Formula  Symmetry  Functional  Result
LaGeAsO6  P312  DFT-r2SCAN  density 5.74 g/cm³; energy relative to competing phases 47 meV/atom; cohesive energy 5.38 eV atom⁻¹
RbBa$_{2}$CrTe$_{4}$Br  I4/mcm  DFT-PBE  formation enthalpy -1.14 eV atom⁻¹
TiCuIn  F-43m  DFT-PBE  density 6.77 g/cm³; energy relative to competing phases 83 meV/atom; cohesive energy 3.76 eV atom⁻¹; electronic DOS g(E$_{F}$) 0.098 per eV per atom
Zr$_{5}$Al$_{4}$  P6$_{3}$/mcm  DFT-r2SCAN  total magnetic moment per atom 0.00 μ_B/atom